Computed values

Nb₃Mo₃SnGe (R3) by HSE06 => calculated Eg 0.00 eV
Sr₄O₂SBr₂ (C2/m) by PBEsol => calculated Eg 2.37 eV
Y₂ScInN₄ (Pmmm), under an applied pressure of 10 GPa by r2SCAN => calculated Eg 1.13 eV
Li₂InCl₃ (Immm) by HSE06 => calculated Eg 3.69 eV